Simulation summary

## PtInF7 (P21/c)
hybrid DFT (HSE06) results
theoretical energy band gap: 3.8 eV

## VNICl3 (P-1)
hybrid DFT (HSE06) results
theoretical energy band gap: 2.4 eV

## CsK3As2O5 (Cm)
hybrid DFT (HSE06) results
theoretical energy band gap: 4.3 eV

## C18H34MgN4O14 (P-1)
hybrid DFT (HSE06) results
theoretical energy band gap: 4.2 eV

## Mo3Al4Ge2 (C2)
DFT (r2SCAN) results
theoretical energy band gap: 0.0 eV

## K3CuZn2F9 (C2/m)
hybrid DFT (HSE06) results
theoretical energy band gap: 4.0 eV

## Bi5V2O12 (C2)
hybrid DFT (HSE06) results
theoretical energy band gap: 2.6 eV

## LaYO2Se (P2_1/m)
hybrid DFT (HSE06) results
theoretical energy band gap: 3.4 eV

## CsFe2SnBr8 (P1)
hybrid DFT (HSE06) results
theoretical energy band gap: 1.9 eV

## Ba2ErCu3O6 (P4/mmm)
r2SCAN+U results
remark: 4f levels left out
theoretical energy band gap: 0.9 eV

## K2YNpSe4 (P2/m)
hybrid DFT (HSE06) results
theoretical energy band gap: 1.6 eV

## C24H23BrO3 (P1)
hybrid DFT (HSE06) results
theoretical energy band gap: 3.6 eV